DFT results

## (0001)-oriented trigonal NiRh₃Ga₂ surface (P-3m1), Rh-terminated, with Ga beneath and, on the other side, Ga-terminated, with Rh beneath
r²SCAN results
surface energy averaged over both terminations: 2.06 J m-2
azimuthally averaged mean surface stress (tensile > 0): 2.1 N/m

## tetragonal SrTiO3 (I4/mcm), (100) surface, ending in O over SrTiO
r²SCAN results
O surface-atom displacement along the outward normal, referenced to the slab center: -0.25 angstrom

## CaFe2O(BO3)2 (R32), (10-11) surface, ending in half a plane of CaO2 over OB, Fe, O, O, O, Fe, OB and CaO2, from the bulk band edges
HSE results
ionization energy: 6.69 eV

## cubic FeN (iron mononitride) (F-43m), (110) slab, FeN-terminated, with FeN beneath
r²SCAN results
Fe surface-atom displacement along the outward normal, referenced to the slab center: -0.17 angstrom
N surface-atom displacement along the outward normal, referenced to the slab center: -0.04 angstrom

## tetragonal germanium oxide, complex of an Al dopant on a Ge site and an As dopant on a Ge site
HSE results
remark: at or just beyond a band edge in HSE06
(2-/0) charge transition level above the VBM: 3.98 eV
(2-/0) charge transition level below the CBM: -0.24 eV

## (10-11)-oriented rhombohedral Zr₂Co₃Ir surface (R-3m), Co₂Ir-terminated, with Zr beneath and, on the other side, Zr-terminated, with Co beneath
r²SCAN results
surface energy averaged over both terminations: 2.39 J m-2
azimuthally averaged mean surface stress (tensile > 0): 1.4 N/m

## (101)-oriented tetragonal ScTaRu₂ surface (P4/mmm), terminated by a half layer of Sc, with Ru beneath
r²SCAN results
Sc surface-atom displacement along the outward normal, referenced to the slab center: -0.04 angstrom

## monoclinic Be₂Ge₂AsP₃ (C2), O dopant on a P site, on the 2b lattice site at 0, 0.78, 0.5
r²SCAN with HSE06 band edges results
(0/1+) charge transition level above the VBM: 0.23 eV
(0/1+) charge transition level below the CBM: 1.25 eV
(1-/0) charge transition level above the VBM: 0.87 eV
(1-/0) charge transition level below the CBM: 0.61 eV